DFT results

Mg2Cd2S3Se (Cmmm)
functional: DFT (PBE)
longest distance from Cd to its first shell of neighbours: 2.756 Å

Cd2Mn2SeTe3 (Cm, no. 8), under biaxial strain of +1.5% in the (001) plane
functional: DFT (PBEsol)
longest distance from Cd to its first shell of neighbours: 2.812 Å
strain normal to the (001) plane: -1.967 %

CdMnS2 (C2/m), +3% biaxial strain in the (001) plane
functional: DFT (PBE)
longest distance from Cd to its first shell of neighbours: 2.789 Å
strain normal to the (001) plane: -2.146 %

CdSiO3 (C2/m, no. 12), under biaxial strain of -4.5% in the (100) plane
functional: DFT (PBE)
longest distance from Cd to its first shell of neighbours: 2.860 Å
strain normal to the (100) plane: 22.82 %